Computed values

MgTeO3 (Pnma) was studied in r2SCAN, where its E above hull equals 64 meV per atom, its cohesive energy equals 4.35 eV atom⁻¹, its density equals 4.85 g/cm^3 and its formation energy with SOC equals -1.837 eV atom⁻¹.

Within r2SCAN, Ca2GaGe (#38) is found to have a N_3d(E_F) of Ca in states/(eV·Ca atom) of 0.22, a N_4s(E_F) of Ga in states/(eV·Ga atom) of 0.011, a N_4p(E_F) of Ga in states/(eV·Ga atom) of 0.36, a N_4s(E_F) of Ge in states/(eV·Ge atom) of 0.002 and a N_4p(E_F) of Ge in states/(eV·Ge atom) of 0.17.

Within HSE06, HgVCl3 (P-1) is found to have a highest V on-site moment magnitude within atom-centered spheres of 1.91 Bohr magnetons.

C26H32Cl2N4NiO2 (#2) was studied in r2SCAN+rVV10, where its electron effective mass at 26° from the normal to the bc plane equals 14 m0 and its electron mass 2° off the [1−10] direction equals 32 m0.